crystal; symmetry; system; method; result
Al₃BP₄; R3m, rhombohedral; -; r²SCAN; "lattice constant a 3.714 Å; lattice constant c 36.86 Å; density 2.440 g/cm³; mean distance to the nearest neighbour 2.219 Å"
GeHfO₃; Pm3̄m, cubic; pressurized to 9 GPa; BLYP; electron effective mass 0.29 electron masses
V₂Ni₃; I4/mmm, tetragonal; -; PBEsol; density of states within about 0.2 eV of the Fermi level 1.002 states/eV per atom
Sr2CoAl; R3m; on the lattice of Sr2PdAl; PET-OMat-S (machine-learned potential); "shear modulus (Hill average) 4.31 GPa; Young's modulus (Hill average) 10.65 GPa; elastic constant C11 42.79 GPa; elastic constant C12 18.08 GPa; elastic constant C13 -1.23 GPa; elastic constant C33 0.43 GPa"
NbIrSi; F4̄3m, cubic; -; PBEsol; formation energy -0.7 eV per atom
PtPdSi₂; P2₁/m, monoclinic; biaxially strained by -3% in the (100) plane; LDA; density of states within about 0.2 eV of the Fermi level 0.253 states/eV per atom
Mo3Mg; Pm-3n; on the lattice of Mo3Zn; PBEsol; bulk modulus 253 GPa
PbMg2Zn2SeTe4; Cm; -; PBEsol; volume 30 Å³ per atom